Computed values

[HSE06 on r2SCAN geometries] amorphous In-Ga-Zn oxide (In:Ga:Zn = 1:2:1), H atom (of a hydroxyl; nearest O at 0.990 and 1.73 Å; its O has Ga at 1.95 Å (which has 5 O), Zn at 1.97 Å (4 O)) at interstitial H (charge +1; as a hydroxyl; nearest metals Zn at 2.2 Å, Zn at 2.6 Å, Ga at 2.7 Å, Ga at 2.8 Å and In at 2.9 Å) (remark: such values missed their lab check, which had only other elements; a learned potential made the glass): C_Q(²H) = 0.212 MHz, asymmetry η_Q of the quadrupole coupling tensor = 0.05
[r2SCAN molecular dynamics] (2×1)-reconstructed silicon (100) surface with one fluorine atom bonded to each dimer atom, one impact of a neutral 50 eV Ar atom, θ = 0°, impact point 0.1 Å from the uppermost Si atom, impact parameter 0.59 Å to an F at +1.5 Å and 0.10 Å to an Si at 0 Å relative to the top, T_s = 0 K, depth positive below the highest host atom, negative above (remark: one trajectory, not a mean): increase in potential energy at t = 25.8 fs = 4.78 eV, increase in potential energy at t = 34.4 fs = 9.64 eV, increase in potential energy at t = 73.3 fs = 17.24 eV, increase in potential energy at t = 114.2 fs = 32.37 eV, increase in potential energy at t = 149.9 fs = 33.40 eV, increase in potential energy at t = 203.9 fs = 27.66 eV
[harmonic transition-state theory on optB88-vdW//rev-vdW-DF2] reaction ZrBr4* + Al* → ZrBr3* + AlBr* on Al-terminated D023-ZrAl3(110) (remark: the same calculation in rev-vdW-DF2 missed its lab check on barriers; the saddle is only one stage's, and another may be higher; the barrier may be too low, as DFT didn't follow the whole path; DFT didn't follow the whole path): log10 k_fwd (s⁻¹ per site, unit coverages) at 200 °C = 2.8, log10 k_fwd (s⁻¹ per site, unit coverages) at 300 °C = 4.6, log10 k_fwd (s⁻¹ per site, unit coverages) at 400 °C = 5.8, log10(k_rev/s⁻¹) at 300 °C, per site at unit coverages = 10.0
[ωB97M-V//ωB97X-D3(BJ)] gas-phase silylation Hf(N(CH3)2)3Cp + SiH4 → Hf(N(CH3)2)2(SiH3)Cp + HN(CH3)2: Eckart tunneling coefficient of the highest-lying transition state at 100 °C = 1, Eckart tunneling coefficient of the highest-lying transition state at 200 °C = 1, Eckart tunneling coefficient of the highest-lying transition state at 300 °C = 1, Eckart tunneling coefficient of the highest-lying transition state at 400 °C = 1
[ωB97X-D3(BJ)] the gas-phase oxidative addition Pt(CH3)2(CO)2 + CH4 → PtH(CH3)3(CO)2 (remark: the path may end in a higher isomer of the product): C···H separation in the product after cleavage of this bond = 3.78 Å, Mayer's bond order for the ruptured carbon-hydrogen bond in the reaction product = 0.14, d(Pt–C) of the new bond in the product = 2.16 Å, BO_Mayer(Pt–C) of the new bond in the product = 0.74, d(Pt–H) of the new bond in the product = 1.63 Å, BO_Mayer(Pt–H) of the new bond in the product = 0.76
[DFT (r2SCAN)] Y in P63/mmc, cleavage on the (11-20) plane (remark: this method missed its lab check; a lower, probably false magnetic state was set aside; leaves out plastic flow and lattice trapping): ideally brittle (Griffith) mode I toughness, minimised over crack front orientation = 0.381 MPa m^0.5, maximum Griffith mode-I fracture toughness over crack-front directions = 0.384 MPa m^0.5
[RPBE//r2SCAN+rVV10] α-PdCl2(110), reaction Pd* + Cl* + H2(g) → PdH* + HCl(g) at a top Pd atom (originally bonded to 4 Cl), 1.55 nm² cell (remark: not checked against measurements): ΔE_uptake of the ligand = 0.26 eV
[PBEsol ΔSCF on HSE06 geometries] model 4 of the polar SiO2/4H-SiC interfaces, Si atom (bonded to 4 O at 1.61 to 1.64 Å; 4.2 Å from the defect's centre; 2.5 Å into the amorphous SiO2 from the interface at the Si face (0001) of 4H-SiC) at a regular C-C bond with added F (charge +1; 0.2 Å into the 4H-SiC from the interface at the Si face (0001) of 4H-SiC) in a stack (remark: atoms' shifts narrowly missed their lab check; one small model of the interface; the passivant doesn't stay bonded at the defect; a bond of the stack has broken; the named bond stays whole, and another breaks; the frozen core made Si's shifts 12% too large in test molecules; includes this model's interface dipole): Si 2p core-level shift (CLS) referenced to the average binding energy inside the 4H-SiC with the defect absent = 2.81 eV, Si 2p ΔBE (initial-state part, ref. mean BE inside 4H-SiC without the defect) = 1.50 eV, Si 2p binding energy shift due to final-state effects, relative to the average inside the 4H-SiC with the defect absent = 1.31 eV
[r2SCAN+rVV10//rev-vdW-DF2] reaction Cu(acac)2(g) + Al(CH3)3(g) + 5/2 H2(g) → CuAl(s) + 2 CH3C(O)CHCCH2(g) + 3 CH4(g) + 2 H2O(g), acac: acetylacetonate (remark: this method missed its lab check, putting depositions too far uphill): electronic energy change of the reaction, ΔE = 0.50 eV, Gibbs free energy of reaction at 200 °C and 1 bar partial pressure of each gas = -1.21 eV, Gibbs free energy of reaction at 300 °C and 1 bar partial pressure of each gas = -1.61 eV, Gibbs free energy of reaction at 400 °C and 1 bar partial pressure of each gas = -1.99 eV
[transition-state theory on HSE06-D3(BJ)//r2SCAN+rVV10 with a ωB97M-V cluster correction] α-cristobalite SiO2(101) slab with 4.9 single Si–OH groups per square nanometer of surface, reaction O-TaCl2(OH)2* + H2O → O-TaCl(OH)3* + HCl (co-reactant's ligand exchange; following O-H* + TaCl5 → O-TaCl4* + HCl and then O-TaCl4* + H2O → O-TaCl3(OH)* + HCl and then O-TaCl3(OH)* + H2O → O-TaCl2(OH)2* + HCl; the grafted Ta is bonded to one O and one OH of the surface), simulation cell of area 1.63 nm² (remark: r2SCAN+rVV10 missed its lab check on barriers; the products lie above the transition state; the saddle may be that of another motion): log10 of the barrier-crossing rate in s⁻¹ per vacant site from the gas phase at 100 °C and 1 Torr = 1.0, log10 of the barrier-crossing rate in s⁻¹ per vacant site from the gas phase at 200 °C and 1 Torr = 1.2, log10 of the barrier-crossing rate in s⁻¹ per vacant site from the gas phase at 300 °C and 1 Torr = 1.4, log10 of the barrier-crossing rate in s⁻¹ per vacant site from the gas phase at 400 °C and 1 Torr = 1.5, log10 k for the surface reaction of the adsorbed reactant (k in s⁻¹, 100 °C) = 2.1, log10 k for the surface reaction of the adsorbed reactant (k in s⁻¹, 200 °C) = 4.4
[PBE0-D3(BJ)/SMD//B3LYP-D4] water-induced W–O bond scission in aqueous WO2(OH)-OWO2OH (a molecular model of WO3), no extra explicit waters, [etchant] = 1 mol/L, by hydrolysis (remark: this method missed its lab check; the change with temperature is unreliable; the metal has fewer neighbors than in many solids, so may react far more easily than its film; the metal may hold too few waters; ωB97M-V's barriers on metals are below measured ones; forms with a further bridge, which can be much lower, were left out): log10(k_Eyring/s⁻¹) per bond at 80 °C in pure water = 8.2, log10(k_Eyring/s⁻¹) per bond at 160 °C in pure water = 8.1
[r2SCAN-D4/SMD//B3LYP-D4] Ti(OH)3–OTi(OH)3 + H3O⁺(aq) (Ti–O acid hydrolysis, TiO2 cluster model), no extra explicit waters, [etchant] = 1 mol/L, by hydrolysis (remark: this method missed its lab check; the change with temperature is unreliable; the metal has fewer neighbors than in many solids, so may react far more easily than its film; the metal may hold too few waters; with so few waters the barrier may be far off; ωB97M-V's barriers on metals are below measured ones; forms with a further bridge, which can be much lower, were left out): log10 of the reaction rate per bond in 1/s from the Eyring equation at 80 °C with 1 M etchant = 5.1, log10 of the reaction rate per bond in 1/s from the Eyring equation at 160 °C with 1 M etchant = 6.6
[r2SCAN+rVV10] a bilayer of GaSe-type Ga2SeTe (Te-Ga-Ga-Se from the bottom) on SnSe2 with its upper layer shifted 1/6 of the cell's long diagonal from AbC CbbC stacking, sites lettered from the bottom, anions in capitals, strained to a common lattice, AbC AccA is at 1/3 (remark: not checked against measurements; rough, as the gap is nearly or fully closed): energy relative to AbC AccA stacking = 54.93 meV per unit cell, interlayer spacing d (between the facing atomic planes) = 3.755 Å, electrostatic potential difference (vacuum above minus vacuum below) = -134.2 mV
[PBEsol ΔSCF on r2SCAN+rVV10 geometries] bare In0.5Ga0.5As(110), surface As atom (bonded to 2 Ga and In, and to Cl of the adsorbate; 0.6 Å below the adsorbate-free surface's top heavy atom) beside reacted Cl2 (split into Cl (on In) and Cl (on As)), coverage 0.69 per nm² (remark: its lab check passed, but had no case like this; the alloy is an ordered stand-in; its calibration, in a metal, may not carry over; other products may be lower): BE(As 3d5/2) relative to E_vac of the surface prior to adsorption (single-line experimental calibration) = 46.64 eV
[ωB97X-D3(BJ)] saddle point for the gas-phase ZrF3I + HI → ZrF2I2 + HF protonolysis reaction, on the singlet potential energy surface: Zr···F separation in the bond undergoing cleavage = 2.08 Å, order of the breaking zirconium-fluorine bond from Mayer analysis = 0.55, H···I separation in the bond undergoing cleavage = 1.79 Å, order of the breaking hydrogen-iodine bond from Mayer analysis = 0.62, interatomic distance R(Zr-I) of the incipient bond = 2.99 Å, Zr–I Mayer bond order (forming bond) = 0.52
[hybrid DFT (HSE06)] V_N near the Si3N4/GaN interface on the polar faces of GaN, 1.8 Å into amorphous Si3N4 from interface 2 (N face, (000-1), of GaN), site bonded to 3 Si (remark: one site in one model; this method missed its lab check): isotropic Si-29 hyperfine coupling constant of the atom with the largest spin density, charge state +2 = -868.2 MHz
[HSE06 ΔSCF on r2SCAN+rVV10 geometries] hydroxylated monoclinic HfO2(-111) surface (2.3 terminal OH/nm², 2.3 bridging OH/nm²), N atom (in C10H24N3W; bonded to C and W) of the adsorbed product of the step O-H* + W(NtBu)2(NMe2)2 → O-W(NtBu)2(NMe2)* + HNMe2, θ = 0.76 nm⁻² (remark: not checked against measurements; the product may have lower forms): core-level N 1s binding-energy shift (relative to N bonded to C and W in gaseous W(NtBu)2(NMe2)2) = 0.36 eV
[PBEsol on HSE06 geometries] zircon-type HfSiO4, Si–Si defect pair (SiHf–SiHf), charge -1, spin 1/2, about C1 symmetry, nucleus: O with 2 Si at 1.60 to 1.63 Å, 2.75 Å from the atom with the most spin (remark: this charge is never the stable one): isotropic ¹⁷O HFCC = -67.5 MHz, ¹⁷O dipolar hyperfine coupling T (A∥ = a_iso + 2T) = -6.68 MHz, ¹⁷O quadrupole coupling constant = -5.09 MHz, atomic spin population (Voronoi partitioning) = 0.062 electrons
[DD-RSH-CAM] InAl3P4 in P-43m, Mg interstitial (Mg_i), alloy with an ordered atomic arrangement (remark: this charge state isn't settled): nearest-neighbour Mg–P distance, charge state 0 = 2.34 Å
[RPBE ΔSCF on r2SCAN+rVV10 geometries] bare (100)-oriented copper surface, Cl atom (bonded to B, and to 2 Cu of the surface) of intact adsorbed BCl3, θ = 0.99 nm⁻² (remark: its lab check passed, but had no case like this): binding energy of the Cl 2p3/2 photoemission line (zero at the Fermi level, calibrated using one measured line) = 199.51 eV
[LAK on r2SCAN geometries] amorphous Ga2O3, O atom (bonded to 3 Ga; 3.84 Å from the defect) at interstitial H (charge +1; as a hydroxyl; nearest metals Ga at 2.4 Å, Ga at 2.4 Å, Ga at 2.6 Å, Ga at 2.7 Å and Ga at 3.4 Å) (remark: such values missed their lab check; a learned potential made the glass): C_Q(¹⁷O) = 5.77 MHz
[r2SCAN+rVV10] perovskite SrZrO3 with 1 Bi and 1 Na both substituting for Sr per 8 formula units, lowest-energy configuration found, zero stress, space group P1, pseudocubic axes with a ≤ b ≤ c (remark: this method missed its lab check; functionals give different space groups; the cell is polar, so this may be a frozen ferroelectric's response; its force constants are noisier than usual): ω_soft (E ∥ a) = 100 cm^-1, soft-mode wavenumber along b = 47 cm^-1, frequency of the soft mode polarized along c = 54 cm^-1, fraction of the a-axis ionic permittivity due to the soft mode = 0.11, soft-mode share of the b-axis lattice permittivity = 0.34, soft-mode dielectric strength normalised to the sum over all polar phonons (E ∥ c) = 0.17
[LAK on r2SCAN geometries] InGaZnO4 (space group R3m) doped with 1.4×10²¹ cm⁻³ As on 11.1% of the In sites, non-SOC calculation, crystal with distinct Ga and Zn layers, ordered array of charge-neutral dopants, local symmetry C_s, undoped lattice constants from r2SCAN (remark: not checked against measurements; another form is close in energy, and other methods may prefer it): ΔE_V on doping (host-core aligned) = 0.009 eV, retained spectral weight at the valence band maximum (VBM) = 98 %, As contribution to the valence band maximum = 0.0 %
[HSE06 on r2SCAN geometries] amorphous mixed oxide of indium, gallium and zinc in the atomic proportions 3:1:1, O atom (bonded to 2 In and 2 Zn at 1.91 to 2.24 Å), quenched structure 8, no defects (remark: such values missed their lab check; a learned potential made the glass): C_Q(¹⁷O) = 2.49 MHz
[r2SCAN+rVV10] bare germanium (001) wafer surface, 2×1 reconstructed, reaction SnCl2(g) → SnCl2* (addition to dangling bonds; the Sn atom bridges the two sites) at neighbouring atoms of two dimers in one row (bare Ge and bare Ge), surface supercell of 2.56 nm² (remark: other bonds change too): zero-point vibrational contribution to the energy of reaction, with the separated reactants as the zero of energy and the product as the final state = 0.03 eV
[PBEsol on rescaled r2SCAN geometries] Mo in Im-3m, I interstitial (I_i), at 1 bar I2, assuming no compound formation (remark: not checked against measurements; the small cell strains the interstitial, raising its energy): log₁₀ c_eq (dissolved I atoms per host atom, T = 100 °C) = -143.8, log₁₀ c_eq (dissolved I atoms per host atom, T = 400 °C) = -81.6, log₁₀ c_eq (dissolved I atoms per host atom, T = 800 °C) = -52.7
[r2SCAN+rVV10//rev-vdW-DF2] *RuCl4 → *RuCl3 + *Cl on Ru(0001) predosed with boron to 23.6 atoms nm⁻², A = 1.02 nm² (remark: the same calculation in rev-vdW-DF2 missed its lab check on clean surfaces' barriers; the surface itself rearranges; a bond is so stretched that an adsorbate may be little more than its pieces; an adsorbed state may be short-lived; the layer has a lower arrangement that the search missed; the barrier may be far too high, as the path may not begin at the reactant's lowest pose; the layer rearranges into a higher form than its reference, and a lower one may exist; the search may have missed a lower arrangement of the layer; may be bound too weakly, as this method favours another spin): E_TS − E_IS, with the adsorbed reactant as initial state = 0.56 eV
[DFT (r2SCAN)] amorphous mixed oxide of indium, gallium and zinc in the atomic proportions 2:1:3, O atom (bonded to 3 In and 1 Zn at 1.87 to 2.23 Å), quenched structure 5, no defects (remark: such values missed their lab check; a learned potential made the glass): C_Q(¹⁷O) = 2.33 MHz, asymmetry η_Q of the quadrupole coupling tensor = 0.71
[r2SCAN on r2SCAN+rVV10 geometries] T-phase (P42/nmc) ZrO2 (112) film with 8 layers of metal ions and vacuum on both sides, indexed using lattice constants 3.6 × 3.6 × 5.2 Å, double-sided O adsorption as peroxo species, +3 O per face per lateral cell of 37 Å² (remark: not checked against measurements; the bare film is only metastable): peroxide formation energy per added O, referenced to the clean slab and O2 (negative = exothermic) = 0.356 eV
[HSE06 on r2SCAN+rVV10 geometries] polar orthorhombic (Pca21) HfO2 with Sn on 6.25% of the cation sites, (001) film at 0% biaxial strain, one quasi-random Hf30Sn2O64 cell, uniform polarization reversal with the polar and spacer layers swapping roles: calculated band-gap energy (at the transition state) = 5.81 eV
[DFT-PBEsol] adsorbate-free hexagonal La2O3(0001), band of the C-H stretch of CH3 bonded to N (the highest in wavenumber of 3 such; one mode per cell) at the reacting site after the step SiMe3(NMe2) → SiMe3* + NMe2*, simulation cell of 1.2 nm² (remark: not checked against measurements; the product may have lower forms; rough, from few k-points): IR intensity per cell summed over both in-plane directions = 2.5 km/mol
[HISS] interstitial hydrogen near the SiO2/Si(110) heterointerface, 3.0 Å inside a-SiO2 from interface 2, coordinated by 1 O (q = +1) or 1 Si (q = -1) (remark: one site in one model; its rebonding leaves an atom further out short of a bond; the H stays a proton, with its electrons on the stack's own atoms; its depth differs with its charge; the same calculation in HSE06 missed its lab check): effective correlation energy U_eff at charge state 0 = -0.34 eV